Calculated properties

Compound & Symmetry & Case & Functional & Result \\
\hline
Ti2TaRuAl4 & Pmm2, orthorhombic & point defect Mo_Ta, 1 in 4 & mBEEF & average DOS within approximately ±0.4 eV of the Fermi level 0.633 states/eV per atom \\
V5Ga2Si & Fmmm & neutral Si-on-Ga antisite, 32-atom cell & r2SCAN+SOC & average DOS within approximately ±0.4 eV of the Fermi level 0.536 states/eV per atom \\
Hf2MoRu & P4/mmm, tetragonal & point defect Mn_Ru, 1 in 8 & PBEsol & average DOS within approximately ±0.4 eV of the Fermi level 0.919 states/eV per atom \\
W3ReS2Se6 & Pm & neutral W vacancy (site 1 of 3), 24-atom cell & optB88-vdW & average DOS within approximately ±0.4 eV of the Fermi level 0.470 states/eV per atom \\
MnPt3 & P63/mmc & Cr substituting for Mn, 25% Cr & PBEsol & average DOS within approximately ±0.4 eV of the Fermi level 1.091 states/eV per atom; near-EF spin polarization 37.72 %; total magnetic moment per cell 14.5 Bohr magnetons; maximum site-projected spin moment 3.712 Bohr magnetons \\
CuIn2Bi2 & C2/c, monoclinic & - & r²SCAN & average DOS within approximately ±0.4 eV of the Fermi level 0.379 states/eV per atom \\
Pt4S2Se5Te & P3m1, trigonal & neutral point defect V_Se (site 2 of 5), 36-atom cell & rVV10 & average DOS within approximately ±0.4 eV of the Fermi level 0.354 states/eV per atom \\
Hf5In3 & P63/mcm, hexagonal & point defect Ta_Hf (8-fold site), 1 in 20 & r2SCAN+SOC & average DOS within approximately ±0.4 eV of the Fermi level 0.736 states/eV per atom \\
Zr5Pb3As & P63/mcm, hexagonal & point defect Zn_As, 1 in 4 & r2SCAN+SOC & average DOS within approximately ±0.4 eV of the Fermi level 0.542 states/eV per atom \\
CaAu2Zn2Ga2 & R-3m, rhombohedral & point defect Ag_Zn, 1 in 8 & PBEsol & average DOS within approximately ±0.4 eV of the Fermi level 0.354 states/eV per atom \\
Hf4ZnN2S & P-6m2, hexagonal & neutral point defect N_i, 32-atom cell & WC & average DOS within approximately ±0.4 eV of the Fermi level 0.303 states/eV per atom \\
Ge5Se6 & C2/m, monoclinic & neutral point defect V_Ge (site 1 of 3), 33-atom cell & HSE06 & average DOS within approximately ±0.4 eV of the Fermi level 0.343 states/eV per atom \\